Compound, Symmetry, Method, Volume [Å³ per atom]
Ca2PdZn2, No. 71, r2SCAN+SOC, 21.8
ZrTe2Cl2, No. 12, rev-vdW-DF2, 28.2